AlLaSSe [Pm, monoclinic] (+1.6% biaxial strain in the (001) plane) was studied in PET-OMAD-S (machine-learned potential), where its energy difference ΔE with respect to the unstrained lattice equals 3.791 meV/atom and its mean in-plane stress σ∥ (positive = tensile) equals 1.607 GPa.
As3Ga2In2Sb [P3m1, trigonal] (+1.6% uniaxial strain along [1-100]) was studied in r2SCAN, where its energy difference ΔE with respect to the unstrained lattice equals 1.549 meV/atom and its σ (uniaxial, tension positive) equals 1.225 GPa.
Within PBEsol, Al2GaP3 [I-4m2, tetragonal] (+2% biaxial strain in the (001) plane) is found to have an energy difference ΔE with respect to the unstrained lattice of 6.251 meV/atom and a mean in-plane stress σ∥ (positive = tensile) of 2.451 GPa.
Within PET-OMAD-S+D3(BJ) (machine-learned potential), CaMgSe2 [P4/mmm, tetragonal] (-1.5% biaxial strain in the (100) plane, other dimensions held) is found to have an energy difference ΔE with respect to the unstrained lattice of 4.853 meV/atom and a mean in-plane stress σ∥ (positive = tensile) of -2.444 GPa.
zincblende BeS (-1.5% biaxial strain in the (001) plane) was studied in PBEsol, where its energy difference ΔE with respect to the unstrained lattice equals 3.821 meV/atom and its mean in-plane stress σ∥ (positive = tensile) equals -2.735 GPa.
Ge3Hf3N8 [R-3m, rhombohedral] (-3% biaxial strain in the (11-20) plane) was studied in OFR2, where its energy difference ΔE with respect to the unstrained lattice equals 25.30 meV/atom and its mean in-plane stress σ∥ (positive = tensile) equals -10.92 GPa.
Hf2N2S [Immm] (-3.6% uniaxial strain along [010]) was studied in LDA, where its energy difference ΔE with respect to the unstrained lattice equals 16.52 meV/atom and its σ (uniaxial, tension positive) equals -8.951 GPa.
GeS3Se3Zr2 [P3m1, trigonal] (+0.75% biaxial strain in the (10-10) plane) was studied in LDA, where its energy difference ΔE with respect to the unstrained lattice equals 0.651 meV/atom and its mean in-plane stress σ∥ (positive = tensile) equals 0.638 GPa.
hexagonal-diamond Ge [P63/mmc, hexagonal] (+3% uniaxial strain along [1-100]) was studied in GFN1-xTB (tight binding), where its energy difference ΔE with respect to the unstrained lattice equals 6.029 meV/atom and its σ (uniaxial, tension positive) equals 2.604 GPa.
Within HISS+SOC, BaIrO6Rh [P312, trigonal] (-1% uniaxial strain along [0001]) is found to have an energy difference ΔE with respect to the unstrained lattice of 0.434 meV/atom and a σ (uniaxial, tension positive) of -0.935 GPa.
Mg2STe3Zn2 [Pmm2, orthorhombic] (+2% uniaxial strain along [100]) was studied in r2SCAN, where its energy difference ΔE with respect to the unstrained lattice equals 1.873 meV/atom and its σ (uniaxial, tension positive) equals 1.042 GPa.
Within optB88-vdW, HfS3 [P21/m, monoclinic] (-4.5% uniaxial strain along [010], other dimensions held) is found to have an energy difference ΔE with respect to the unstrained lattice of 23.20 meV/atom and a σ (uniaxial, tension positive) of -8.384 GPa.
Within PBEsol, ordered SnS1.5Se0.5 [Ima2, orthorhombic] (-1% biaxial strain in the (001) plane) is found to have an energy difference ΔE with respect to the unstrained lattice of 1.315 meV/atom and a mean in-plane stress σ∥ (positive = tensile) of -0.894 GPa.
Within r2SCAN+D4, Ca3S2Te [P-3m1, trigonal] (-2.25% biaxial strain in the (0001) plane) is found to have an energy difference ΔE with respect to the unstrained lattice of 8.941 meV/atom and a mean in-plane stress σ∥ (positive = tensile) of -2.474 GPa.
Within PET-MAD-S 1.6 (machine-learned potential), C3GeMoTi [P3m1, trigonal] (+0.8% biaxial strain in the (0001) plane) is found to have an energy difference ΔE with respect to the unstrained lattice of 1.283 meV/atom and a mean in-plane stress σ∥ (positive = tensile) of 1.847 GPa.
Al4MgSr [P6/mmm, hexagonal] (+2% uniaxial strain along [11-20], other dimensions held) was studied in mBEEF (remark: doubtful: the k-mesh, or the interpolation on it, may be too coarse), where its energy difference ΔE with respect to the unstrained lattice equals 1.995 meV/atom and its σ (uniaxial, tension positive) equals 1.701 GPa.
Cs3TlF4 [R3m] (+2% biaxial strain in the (0001) plane, other dimensions held) was studied in optB88-vdW, where its energy difference ΔE with respect to the unstrained lattice equals 3.892 meV/atom and its mean in-plane stress σ∥ (positive = tensile) equals 1.213 GPa.
Within Tersoff (force field), orthorhombic tridymite (O2Si) [C2221, orthorhombic] (+1% biaxial strain in the (001) plane, other dimensions held) is found to have an energy difference ΔE with respect to the unstrained lattice of 1.536 meV/atom and a mean in-plane stress σ∥ (positive = tensile) of 1.522 GPa.
AlN3ScY [P3m1, trigonal] (+1.6% uniaxial strain along [1-100]) was studied in rev-vdW-DF2, where its energy difference ΔE with respect to the unstrained lattice equals 2.309 meV/atom and its σ (uniaxial, tension positive) equals 4.060 GPa.
Within r2SCAN+D3(BJ)-ATM, Ca2MgN2 [C2/m, monoclinic] (-0.5% biaxial strain in the (001) plane) is found to have an energy difference ΔE with respect to the unstrained lattice of 0.440 meV/atom and a mean in-plane stress σ∥ (positive = tensile) of -0.832 GPa.
Within PET-MAD-S 1.6 (machine-learned potential), rocksalt OZn (+0.75% uniaxial strain along [001]) is found to have an energy difference ΔE with respect to the unstrained lattice of 0.265 meV/atom and a σ (uniaxial, tension positive) of 1.101 GPa.
AlAsGa6Sb6 [Imm2, orthorhombic] (+0.5% uniaxial strain along [100]) was studied in PET-OMAD-S (machine-learned potential), where its energy difference ΔE with respect to the unstrained lattice equals 0.175 meV/atom and its σ (uniaxial, tension positive) equals 0.385 GPa.
Within PET-MAD-S 1.6 (machine-learned potential), ScAlN2 [P4/mmm] (-0.8% biaxial strain in the (001) plane) is found to have an energy difference ΔE with respect to the unstrained lattice of 1.911 meV/atom and a mean in-plane stress σ∥ (positive = tensile) of -3.931 GPa.
Within PBEsol, Ba2BiO6Sb [R-3, rhombohedral] (+1% biaxial strain in the (0001) plane) is found to have an energy difference ΔE with respect to the unstrained lattice of 2.122 meV/atom and a mean in-plane stress σ∥ (positive = tensile) of 2.175 GPa.